Simulation summary

- orthorhombic Ba2Au2Sn (010) surface [Immm], 6.4-Å-thick slab: HSE06 calculated min. direct gap 0.530 eV
- orthorhombic MgH2OCl2 [Pnma], substitutional Se impurity at the Cl site (4-fold site), 6.25% Se doping: r²SCAN unit cell dimension a 8.864 Å, unit-cell parameter b 3.653 Å, unit-cell parameter c 11.38 Å, mean dopant-site bond length (CN = 2) 2.409 Å, relative change in volume per atom 1.412 %